{"compound": "cubic BaSnO3 (110) with an orthorhombic TlI (010) overlayer", "method": "r2SCAN+rVV10", "W_sep [J/m²]": 0.79, "d_min (film–substrate) [Å]": 2.60, "interface dipole barrier [eV]": -0.36}
{"compound": "SiGe/La0.6Sc0.4O1.5 interface", "method": "DFT (r2SCAN)", "remark": "a learned potential made the glass; this method failed its lab check", "insulator density [g/cm³]": 5.268, "optical dielectric constant of the insulator": 4.148}
{"compound": "tetragonal Sr4As2O (101) with an orthorhombic PbO (100) overlayer", "method": "r2SCAN+rVV10", "W_sep [J/m²]": 0.50, "d_min (film–substrate) [Å]": 2.79, "interface dipole barrier [eV]": 0.45}
{"compound": "rock-salt TbN (100) covered by bcc W (100)", "method": "r2SCAN+rVV10 with HSE06 band edges", "remark": "this method failed a lab check: a barrier's change between two metals on one substrate; 4f levels left out", "n-type barrier height [eV]": -0.29, "p-type barrier height [eV]": 1.02}
{"compound": "Cu (100)/1L SnSe2", "method": "r2SCAN+rVV10 with HSE06 band edges", "remark": "the sheet didn't stay whole; this method failed a lab check: a barrier's change between two contacts, against spectra", "n-type barrier height [eV]": 0.098, "p-type barrier height [eV]": 1.337}
{"compound": "tetragonal BaTiO3 (100) with a cubic AuZn (100) overlayer", "method": "r2SCAN+rVV10", "d_min (film–substrate) [Å]": 2.02, "interface dipole barrier [eV]": -0.04}
{"compound": "Mo3Ge/diamond (100) metal-semiconductor junction", "method": "r2SCAN with HSE06 band edges", "remark": "this method failed its lab check", "n-type barrier height [eV]": 4.18, "p-type barrier height [eV]": 1.12}
{"compound": "Immm Nb3B4(001) on Pnma CaSc2O4(001)", "method": "r2SCAN+rVV10 with HSE06 band edges", "remark": "this method failed a lab check: a barrier's change between two metals on one substrate", "n-type barrier height [eV]": 1.12, "p-type barrier height [eV]": 4.08}